Formula, Space group, Case, Functional, Work function [eV]
HfAu4Ga, -, "(100) film, about 7 Å thick ({110} on the underlying tetragonal axes), with Ni for the outermost Au", DFT-HSE06, 4.1
InAuPdLa, "R3m, no. 160", "(11-20)-oriented surface, t_film = 7.1 Å", DFT-r2SCAN, 3.2
CuWTi, -, "(100) film, thickness ≈ 8 Å, indices referred to the ordered cell, Pt substituted for the outermost Cu", DFT-PBEsol, 4.2
Sr2Pd2Ga, C2/c, "(100) surface, 9.8 Å film", DFT-HSE06, 2.7
Ti6GeSi2, "P-62m, no. 189", "(10-10)-oriented surface, t_film = 11.9 Å", DFT-r2SCAN, 4.0
AuIrBa2Ge, "P4/nmm, no. 129", "(110)-oriented surface, t_film = 6.5 Å", DFT-r2SCAN, 2.4
PdMoHf2, "Fm-3m, no. 225", "(110)-oriented surface, t_film = 4.6 Å", DFT (LDA), 4.4
TaZr3Se8, -, "Se-site P (PSe) (site 4 of 4) in a sheet, x_P = 4.17%", DFT (LDA), 5.4
InSbO3, -, "In-site Hg (HgIn) in a sheet, substitution level 1/6", DFT-PBEsol, 5.3
InRhRuTi, "F-43m, no. 216", "(110)-oriented surface, t_film = 6.6 Å", DFT-r2SCAN, 4.3
Pt2IrNb3, "P4/mmm, no. 123", "(101)-oriented surface, t_film = 5.5 Å", DFT-HSE06, 4.6
HfTaC2, P4/nmm, "(110) surface, 9.0 Å film", DFT-HSE06, 3.5
CaInN, -, "(100) film, about 11 Å thick (on the ordered crystal's own axes), with Tl for the outermost In", DFT-r2SCAN, 3.2
Ti3Ru3Ni2Al2, Amm2, "(010) surface, 6.2 Å film", HSEsol, 4.6
PdPt2LaSi2, "P-3m1, no. 164", "(10-10)-oriented surface, t_film = 10.9 Å", r2SCAN+SOC, 4.5
LaAg4Al2, -, "(100) film, about 10 Å thick (on the ordered crystal's own axes), with Au for the outermost Ag", HSEsol, 4.2
Al2PdLa2, "C2/m, no. 12", "(110)-oriented surface, t_film = 8.4 Å", DFT-PBEsol, 3.3
Sn2Ir2Ca, "P4/nmm, no. 129", "(110)-oriented surface, t_film = 8.7 Å", DFT-PBEsol, 4.2
Ca2PdAu, P21/m, "(010) surface, 6.7 Å film", MS0, 3.2
Al5Ga, "P-3m1, no. 164", "(10-10)-oriented surface, t_film = 4.9 Å", DFT-PBEsol, 4.2
ZnZrHfMg, "P4mm, no. 99", "(110)-oriented surface, t_film = 8.7 Å", EV93, 3.3
GaInSc4N2, "P-6m2, no. 187", "(11-20)-oriented surface, t_film = 4.8 Å", DFT-HSE06, 3.2
PdPt5Ge2Si, "Amm2, no. 38", "(010)-oriented surface, t_film = 11.4 Å", r2SCAN+D3(BJ), 5.0
PtCo, "P4/nmm, no. 129", "(100)-oriented surface, t_film = 10.7 Å", DFT-r2SCAN, 4.9